Rb2LiFeF6 (Fm-3m): theory against experiment

Lattice constant a. Calculations give 8.176 Å with r²SCAN. Measurements give 8.244 Å (cubic elpasolite, high-pressure form).